Calculated properties

1. delafossite ScCuO₂ (R-3m), +1.5% biaxial strain in the (11-20) plane, other dimensions held: rigid-ion Morse (force field) (remark: without LO-TO splitting) highest optical phonon frequency at Γ 759 cm^-1